{"compound": "clean W(110)", "system": "HfI4 adsorbed on a full inhibitor layer of butylphosphonic acid (bound by BuPO3H2 → PC4H10O3* + ½ H2; 5.4 per nm²), 1.48 nm² surface unit cell, gas-phase pressure of 10 Pa", "method": "transition-state theory on r2SCAN+rVV10", "remark": "not checked against measurements; with estimated vibrations", "log10 of the equilibrium fractional coverage by the intact molecule, ignoring reactions (250 °C)": -9.0}